Computed values

crystal & symmetry & system & theory & remark & result & measured \\
\hline
Ni2SeS3 & P-3m1 & sheet, 2 layers & DFT (LDA) & - & WF 5.54 eV & - \\
tetragonal La$_4$Hf$_3$ & I4/mmm & - & MS0 & - & mean density of states in a window of roughly ±0.4 eV centred on E$_F$ 1.279 states/eV per atom & - \\
monoclinic TlHfS$_2$F & P2$_1$/m & - & DFT-r2SCAN & doubtful & m$_h$* (harmonic average over directions) 0.674 mₑ & - \\
Heusler MnCo2Si & Fm-3m & - & DFT-HSE06 & - & mean density of states in a window of roughly ±0.4 eV centred on E$_F$ 0.269 states/eV per atom; spin polarization around the Fermi energy 30.19 %; maximum local spin moment 3.460 Bohr magnetons & ordered moment = 3.57 μB (Heusler, for Mn) \\
monoclinic InBr$_3$ & C2/m & two-dimensional structure, 1 layer & evGW0@PBEsol & - & theoretical E$_g$^dir 5.991 eV & - \\
hexagonal Ag$_3$Te & P6$_3$/mmc & (0001)-oriented surface, 4.7 Å film & DFT-HSE06 & doubtful: it includes the strain energy of another functional's geometry & surface energy per unit area 0.53 J/m2 & - \\
orthorhombic Rb$_2$KOCl & Cmcm & (110)-oriented surface, 7.9 Å film & DFT-PBEsol & - & ionisation energy 1.87 eV & - \\
tetragonal SrIr$_2$Si$_2$ & I4/mmm & - & r2SCAN+SOC & - & mean density of states in a window of roughly ±0.4 eV centred on E$_F$ 0.263 states/eV per atom & - \\
TaSe2 & - & neutral Ta-on-Se antisite in a sheet, 36-atom cell & DFT-r2SCAN & doubtful & WF 5.48 eV & - \\
cubic LaCu$_4$Ga & F-43m & zinc incorporated on the copper sublattice, 1 in 16 & r2SCAN+rVV10 & - & substitution energy E$_{sub}$ 0.23 eV & - \\
monoclinic Ag$_2$GeTe$_3$ & Cm & neutral tellurium-on-germanium antisite defect, 30-atom cell, from the pure elements & DFT (LDA) & doubtful: it includes the strain energy of another functional's geometry & energy of formation 0.85 eV & - \\
tetragonal Sc$_5$Co$_4$Pd & P4/mmm & (110)-oriented surface, 8.7 Å film & DFT-r2SCAN & - & mean NN distance 2.605 Å; film thickness (nucleus to nucleus) 6.873 Å; smallest interatomic separation 2.469 Å & - \\
tetragonal Mg$_2$NbPd$_3$ & P4/mmm & (110)-oriented surface, 4.1 Å film & PET-MAD-S 1.6 (machine-learned potential) & - & surface energy per unit area 1.61 J/m2 & - \\
CsRb2MgBr5 & Immm & (100) surface, 10.5 Å film & DFT-HSE06 & - & theoretical electronic band gap 4.47 eV & - \\
tetragonal AuGaSe$_2$ & P4$_2$/m & phosphorus incorporated on the selenium sublattice, 1 in 16 & r2SCAN+D4 & doubtful: it relaxed to a cell whose proportions differ from the given one's by over 8% & total magnetization of the cell 1 Bohr magnetons; maximum local spin moment 0.341 Bohr magnetons & - \\
trigonal Hf$_{10}$Ga$_6$N & P-31m & - & MACE-MPA-0 (machine-learned potential) & - & lowest optical phonon frequency at Γ (imaginary shown as negative) 31.83 1/cm & - \\
rhombohedral CdHgZn$_3$Te$_5$ & R3m & - & DFT-PBEsol & - & K$_0$ 46 GPa & - \\
rhombohedral Ba$_6$Sr$_8$Ca & R-3 & (10-11)-oriented surface, 8.6 Å film & PET-OMAD-S (machine-learned potential) & - & surface energy per unit area 0.27 J/m2 & - \\
rhombohedral InGe$_6$Te$_8$ & R-3 & two-dimensional structure, 1 layer & rev-vdW-DF2 & - & WF 5.28 eV & - \\
tetragonal PdAl$_4$Si & I4$_1$/amd & - & DFT-PBEsol & - & theoretical electronic band gap 0.00 eV & - \\
trigonal La$_2$Pt$_3$PdSn$_2$ & P3m1 & - & rMS-RPBEl & - & mean density of states in a window of roughly ±0.2 eV centred on E$_F$ 0.540 states/eV per atom & - \\
rhombohedral Co$_2$Cu$_3$Al$_2$ & R3m & (11-20)-oriented surface, 6.5 Å film & DFT-r2SCAN & - & magnetic moment per atom 0.54 μ_B/atom & - \\
tetragonal Y$_4$Ga$_2$O & I4/mmm & - & DFT-PBEsol & - & mean density of states in a window of roughly ±0.2 eV centred on E$_F$ 0.537 states/eV per atom; arithmetic mean of the Voigt and Reuss shear moduli 46.02 GPa; E$_{Hill}$ 115.5 GPa; second-order elastic constant C$_{11}$ 172.0 GPa; second-order elastic constant C$_{12}$ 41.82 GPa; second-order elastic constant C$_{13}$ 40.13 GPa & - \\
rhombohedral YScO$_2$ & R-3m & - & MACE-MPA-0 (machine-learned potential) & - & mean atomic volume 17.3 A^3/atom & - \\